DFT results

Task: estimate the DFT (r2SCAN) result for wurtz-stannite Ag2CdSiS4.
Answer: computed Eg of the non-polar reference phase 0.43 eV

Q: What does DFT (r2SCAN) give for ZnSeO3 (zinc selenite) (#61) (calculated at 300 K)?
A: The median mean free path (MFP) of heat-conducting phonons is 22 nm, the median group velocity of heat-carrying phonons is 2.0 km/s and the median τ of heat-carrying phonons is 8.4 ps.

Task: estimate the DFT (r2SCAN) result for RbMnO4 (rubidium permanganate) (#62).
Answer: vibrational free energy at 50 K 68 meV atom⁻¹, vibrational free energy at 100 K 63 meV atom⁻¹, vibrational free energy at 200 K 44 meV atom⁻¹, vibrational free energy at 298 K 18 meV atom⁻¹, vibrational free energy at 600 K -98 meV atom⁻¹ and vibrational free energy at 1000 K -305 meV atom⁻¹

Q: What does r²SCAN + SOC give for electrons in C11H16N2O6Zn (#1) (remark: The electrons are so heavy that they may hop rather than move in bands, which the calculation assumes)?
A: The S at carrier concentration 1e+18 cm⁻³ and T = 900 K is -759 uV/K, the S at carrier concentration 1e+19 cm⁻³ and T = 900 K is -560 uV/K, the S at carrier concentration 1e+20 cm⁻³ and T = 900 K is -361 uV/K and the S at carrier concentration 1e+21 cm⁻³ and T = 900 K is -152 uV/K.